Simulation summary

crystal	space group	system	theory	remark	result
LaIr2GeP	Cmme	Pb substituting for Ge, 1 in 6	r²SCAN+rVV10+SOC	doubtful: it includes the strain energy of another functional's geometry	ΔE_sub 1.9 eV
Ca2SnTe3	Immm	Bi substituting for Sn, 20% Bi	PBEsol	doubtful: the k-mesh, or the interpolation on it, may be too coarse	b 6.337 Å; average distance from the impurity site to the 6 nearest atoms 3.173 Å
monoclinic Ag2Zn8Ga	C2/m	(100) surface plane, 20.1 Å thick	HSE12	doubtful	work function 4.1 eV
monoclinic Hf3Co2Ni4Si6	C2/m	point defect Zn_Ni (site 1 of 2), substituted fraction x = 1/12	r2SCAN	-	ΔE_sub 1.6 eV